First-principles data

## orthorhombic ordered Zr₀.₅Ti₀.₅Si₂ (space group No. 38)
PET-OMAD-S (machine-learned potential) results
E_form: -0.71 eV per atom

## hexagonal ordered CoPdSi₀.₅Ge₀.₅ (space group No. 187)
r2SCAN meta-GGA results
remark: not the ground state; doubtful: it includes the strain energy of another functional's geometry
E_form: -0.14 eV per atom

## monoclinic NbSi₅SnW₂ (space group No. 8)
r2SCAN meta-GGA results
E_form: -0.17 eV per atom

## W2TeO9 (space group Cmmm)
DFT-LDA results
remark: doubtful: it includes the strain energy of another functional's geometry
E_form: -2.00 eV per atom

## phenacite-type Ge₃N₄
PBE+D3(BJ) results
remark: doubtful: it includes the strain energy of another functional's geometry
E_form: -0.13 eV per atom
lab value: Ge3N4 (phase not stated): formation enthalpy = -15.1 kcal/mol (298 K)

## orthorhombic Co₃Cu (space group No. 47)
DFT (PBEsol) results
E_form: 0.11 eV per atom

## cubic FePd (space group No. 221)
r2SCAN meta-GGA results
remark: not the ground state
E_form: -0.02 eV per atom

## tetragonal Mo₂Si₈TaW (space group No. 119)
DFT (PBE) results
E_form: -0.42 eV per atom

## monoclinic ordered LiTa₀.₅Nb₀.₅N₂ (space group No. 12)
MACE-MPA-0 (machine-learned potential) results
E_form: -1.00 eV per atom

## monoclinic BiKO₆Zr₂ (space group No. 12)
MACE-MPA-0 (machine-learned potential) results
E_form: -2.62 eV per atom

## monoclinic ordered Mo₀.₅W₀.₅Ge (space group No. 4)
r2SCAN meta-GGA results
E_form: 0.04 eV per atom

## monoclinic Al₃In₂N₈Y₃ (space group No. 8)
DFT (PBEsol) results
E_form: -1.00 eV per atom

## orthorhombic O₄PTa (space group No. 65)
DFT (PBEsol) results
E_form: -2.05 eV per atom

## rhombohedral CaCrLu₂O₆ (space group No. 148)
LAK results
remark: doubtful: it includes the strain energy of another functional's geometry
E_form: -3.14 eV per atom

## orthorhombic CuSe (space group No. 59)
r2SCAN+D3(BJ) results
E_form: -0.07 eV per atom
lab value: CuSe (P63/mmc): formation enthalpy = -39.5 kJ/mol (298 K)

## monoclinic ordered PbS₀.₂₅Se₀.₂₅Te₀.₅ (space group No. 10)
PET-OMat-S (machine-learned potential) results
E_form: -0.47 eV per atom

## rhombohedral BiCa₃O₈P (space group No. 160)
DFT (PBEsol) results
E_form: -2.29 eV per atom

## tetragonal O₃PbZr (space group No. 99)
DFT (PBEsol) results
E_form: -2.54 eV per atom

## LiPTeO6 (space group Imma)
DFT (PBEsol) results
E_form: -1.54 eV per atom

## rhombohedral Pb₆SnTe₇ (space group No. 148)
DFT (PBE) results
remark: doubtful: it includes the strain energy of another functional's geometry
E_form: -0.38 eV per atom

## monoclinic CaSSe (space group No. 9)
DFT-LDA results
E_form: -1.41 eV per atom

## orthorhombic BaCa₂O₉Ti₃ (space group No. 65)
SevenNet-0 (machine-learned potential) results
E_form: -3.12 eV per atom

## ScInN2 (space group Amm2)
r2SCAN meta-GGA results
E_form: -1.04 eV per atom

## hexagonal NbS₈W₃ (space group No. 187)
DFT (PBE) results
remark: doubtful: it includes the strain energy of another functional's geometry
E_form: -0.90 eV per atom